Compound	Space group	Functional	Result
BaGeSe₄Zn	Ama2	r2SCAN+rVV10	barium 5p occupation number per atom 6.0; centroid of the occupied Ba 5p PDOS (E_VBM = 0) -12.12 eV; zinc 3d occupation number per atom 10; centroid of the occupied Zn 3d PDOS (E_VBM = 0) -5.96 eV; germanium 4s occupation number per atom 1.3; centroid of the occupied Ge 4s PDOS (E_VBM = 0) -9.14 eV
BiO₄Sc	P2/c	r²SCAN	bismuth 6s occupation number per atom 1.0; centroid of the occupied Bi 6s PDOS (E_VBM = 0) -8.59 eV; bismuth 6p occupation number per atom 1.1; centroid of the occupied Bi 6p PDOS (E_VBM = 0) -3.89 eV; scandium 3d occupation number per atom 1.1; centroid of the occupied Sc 3d PDOS (E_VBM = 0) -2.33 eV
La3In3AlGe2	P-62m	r²SCAN	germanium 4p occupation number per atom 2.8; Ge 4p-band center vs. E_F (occupied states) -2.46 eV
Zr3Fe8Ga	R3m	r²SCAN	zirconium 4d occupation number per atom 3.2; Zr 4d-band center vs. E_F (occupied states) -2.29 eV; iron 3d occupation number per atom 6.8; Fe 3d-band center vs. E_F (occupied states) -2.38 eV; gallium 4s occupation number per atom 1.3; Ga 4s-band center vs. E_F (occupied states) -6.92 eV
BiMn₂Te	P6̄m2	r²SCAN	manganese 3d occupation number per atom 5.5; Mn 3d-band center vs. E_F (occupied states) -3.58 eV; bismuth 6s occupation number per atom 1.9; Bi 6s-band center vs. E_F (occupied states) -10.99 eV; bismuth 6p occupation number per atom 3.9; Bi 6p-band center vs. E_F (occupied states) -2.57 eV
C16H13ClO2	P1	r2SCAN+rVV10	carbon 2p occupation number per atom 2.8; centroid of the occupied C 2p PDOS (E_VBM = 0) -4.42 eV; hydrogen 1s occupation number per atom 0.7; centroid of the occupied H 1s PDOS (E_VBM = 0) -5.46 eV; oxygen 2p occupation number per atom 4.7; centroid of the occupied O 2p PDOS (E_VBM = 0) -3.25 eV
Ag3Ga2Al4	P-1	r²SCAN	silver 4d occupation number per atom 9.7; Ag 4d-band center vs. E_F (occupied states) -5.77 eV; gallium 4s occupation number per atom 1.2; Ga 4s-band center vs. E_F (occupied states) -6.03 eV; gallium 4p occupation number per atom 2.3; Ga 4p-band center vs. E_F (occupied states) -4.18 eV
W2O3(PO4)2	P21/m	r²SCAN	tungsten 5d occupation number per atom 3.1; centroid of the occupied W 5d PDOS (E_VBM = 0) -4.17 eV; phosphorus 3p occupation number per atom 1.0; centroid of the occupied P 3p PDOS (E_VBM = 0) -5.37 eV; oxygen 2p occupation number per atom 4.9; centroid of the occupied O 2p PDOS (E_VBM = 0) -2.78 eV
AlMgO₅P	P2₁/c	r²SCAN	aluminum 3p occupation number per atom 0.7; centroid of the occupied Al 3p PDOS (E_VBM = 0) -3.74 eV; phosphorus 3p occupation number per atom 1.0; centroid of the occupied P 3p PDOS (E_VBM = 0) -5.19 eV; oxygen 2p occupation number per atom 5.2; centroid of the occupied O 2p PDOS (E_VBM = 0) -2.59 eV
C₁₀H₂₀N₂NiS₄	P2₁/c	r2SCAN+rVV10	nitrogen 2p occupation number per atom 2.6; centroid of the occupied N 2p PDOS (E_VBM = 0) -5.74 eV; hydrogen 1s occupation number per atom 0.6; centroid of the occupied H 1s PDOS (E_VBM = 0) -5.77 eV; nickel 3d occupation number per atom 8.8; centroid of the occupied Ni 3d PDOS (E_VBM = 0) -1.06 eV
CNiZr₂	Cmcm	r²SCAN	zirconium 4d occupation number per atom 2.9; Zr 4d-band center vs. E_F (occupied states) -2.69 eV; nickel 3d occupation number per atom 8.8; Ni 3d-band center vs. E_F (occupied states) -2.47 eV; carbon 2p occupation number per atom 3.3; C 2p-band center vs. E_F (occupied states) -2.84 eV
Ba₄IrPt	C2/c	r2SCAN+rVV10	barium 5p occupation number per atom 6.0; Ba 5p-band center vs. E_F (occupied states) -13.82 eV; iridium 5d occupation number per atom 8.9; Ir 5d-band center vs. E_F (occupied states) -1.71 eV; platinum 5d occupation number per atom 9.5; Pt 5d-band center vs. E_F (occupied states) -2.75 eV
FeHfRh₄Zn₂	P4/mmm	r²SCAN	zinc 3d occupation number per atom 10; Zn 3d-band center vs. E_F (occupied states) -6.95 eV
AcAlS₄Sr	P2₁/m	r2SCAN+rVV10	aluminum 3p occupation number per atom 1.7; actinium 6d occupation number per atom 1.8; actinium 5f occupation number per atom 0.5; centroid of the occupied Ac 5f PDOS (E_VBM = 0) -2.98 eV; sulfur 3p occupation number per atom 4.9; centroid of the occupied S 3p PDOS (E_VBM = 0) -1.98 eV
CoMn₃Si	P2₁3	r²SCAN	manganese 3d occupation number per atom 5.7; Mn 3d-band center vs. E_F (occupied states) -3.07 eV; cobalt 3d occupation number per atom 8.0; Co 3d-band center vs. E_F (occupied states) -2.15 eV; silicon 3p occupation number per atom 3.4; Si 3p-band center vs. E_F (occupied states) -4.52 eV
C₁₇H₁₄Cl₂N₂O₂	P1̄	r2SCAN+rVV10	carbon 2p occupation number per atom 2.7; centroid of the occupied C 2p PDOS (E_VBM = 0) -5.71 eV; hydrogen 1s occupation number per atom 0.6; centroid of the occupied H 1s PDOS (E_VBM = 0) -6.40 eV; oxygen 2p occupation number per atom 4.6; centroid of the occupied O 2p PDOS (E_VBM = 0) -3.95 eV